First-principles data

Q: What does SOGGA give for Au4S3 (I41/amd) (on the lattice of Cu4S3)?
A: The DOS within ~0.4 eV of EF is 0.407 states/eV per atom.

Task: estimate the N12 result for TaW3S8 (P-6m2) (on the lattice of TaW3Se8) (remark: doubtful).
Answer: DOS within ~0.4 eV of EF 0.198 states/eV per atom

Task: estimate the SCAN+rVV10 result for Cu4Sn2Te5S (Cm).
Answer: DOS within ~0.4 eV of EF 0.568 states/eV per atom

Q: What does r2SCAN+rVV10 give for Sn2VMo2Se10 (P-3m1)?
A: The DOS within ~0.4 eV of EF is 0.477 states/eV per atom, the spin polarization near the Fermi level is 25.96 % and the largest atomic spin magnetic moment is 1.576 μ_B.